Calculated properties

Si-Si scission by NH2O⁻(aq) (Si model cluster: SiF3-SiH3), 1 M etchant, 3 more waters treated explicitly, associative channel / ωB97M-V/C-PCM//B3LYP-D4 (remark: this method missed its lab check) / Gibbs energy of the reactant complex relative to the separated reactants (25 °C) 39.6 kJ/mol / Gibbs energy of the first intermediate relative to the separated reactants (adduct, 25 °C) -36.9 kJ/mol / Gibbs energy of the second transition state relative to the separated reactants (Si-O forms and H transfer, 25 °C) -20.0 kJ/mol / Gibbs energy of the second intermediate relative to the separated reactants (adduct, 25 °C) -69.0 kJ/mol / Gibbs energy of the third transition state relative to the separated reactants (Si-N breaks, 25 °C) -54.6 kJ/mol / Gibbs energy of the third intermediate relative to the separated reactants (adduct, 25 °C) -90.2 kJ/mol
a bilayer of BiTeBr (Br-Bi-Te from the bottom) on BiTeBr (Te-Bi-Br from the bottom) midway between AbC AcB and AbC BaC stacking, sites lettered from the bottom, anions in capitals / optB86b-vdW (remark: not checked against measurements; sensitive to the choice of valence shells) / energy relative to AbC AcB stacking 19.46 meV per unit cell / interlayer spacing between the facing atomic planes 3.105 Å
reaction Ti(N(CH3)2)3(Cp)* + H* → Ti(N(CH3)2)2(Cp)* + HN(CH3)2* on N/Ti-terminated TiN(100) / RPBE//rev-vdW-DF2 / activation barrier from the separately adsorbed reactants 0.99 eV
bare W(110) surface, ordered monolayer of the carboxylic acid C12H24O2 (R-COOH → RCOO* + ½ H2, R = undecyl), molecular coverage 4.72 nm⁻², 1 per periodic cell / rev-vdW-DF2 (remark: a carboxylate has bent over, and binds through its carbon too) / mean number of bonds to the surface 6 per molecule / mean bond length from the molecule's C to the surface's W 2.46 Å
cubic molybdenum (Mo) (Im-3m, cubic), vacancy-mediated lanthanum diffusion, Mo-site substitutional–vacancy pair, vacancy also on the Mo site / RPBE on r2SCAN geometries (remark: not checked against measurements) / migration barrier (in all three dimensions) 2.20 eV / top of the highest hop in which the guest moves (above the lowest guest-vacancy pair) 2.20 eV / solute-vacancy binding energy (positive if they attract) 1.40 eV
β-Si3N4(0001) with 6.0 NH2 and 6.0 NH per nm², reaction N-H* + Sb(OEt)3 → N-Sb(OEt)2* + EtOH (first ligand exchange), 1.50 nm² cell / RPBE//r2SCAN+rVV10 (remark: r2SCAN+rVV10 missed its lab check on barriers) / activation barrier (from the adsorbed state) 1.14 eV / transition-state energy (relative to the separated reactants) 1.59 eV / reverse barrier (from the adsorbed products) 1.02 eV / overall barrier (largest rise from any state to a later one, desorption included) 1.59 eV
Hf-N bond-breaking reaction in wet etching of an oxidized hafnium nitride surface (modeled as the cluster Hf(OH)3-NHHf(OH)3) by aqueous OH⁻, with 3 extra water molecules treated explicitly, 1 mol L⁻¹ etchant, via hydrolysis / ωB97M-V/SMD//B3LYP-D4 (remark: this method missed its lab check; the change with temperature is unreliable; the metal has fewer neighbors than in many solids, so may react far more easily than its film; the metal may hold too few waters; ωB97M-V's barriers on metals are below measured ones; forms with a further bridge, which can be much lower, were left out) / Gibbs energy barrier at 80 °C (largest rise from the reactants or any minimum reached first) 60.9 kJ/mol / log10 of the Eyring rate per bond in s⁻¹ (80 °C, 1 mol/L of etchant) 3.9
SiH3CH3 on Si-terminated Mo5Si3(110) / detailed balance with unit sticking on rev-vdW-DF2 (remark: this method missed its lab check on binding energies; some starts fell apart, so it may be short-lived) / log10 of the desorption rate constant in s⁻¹ (200 °C) 3.6 / log10 of the desorption rate constant in s⁻¹ (300 °C) 5.8 / log10 of the desorption rate constant in s⁻¹ (400 °C) 7.4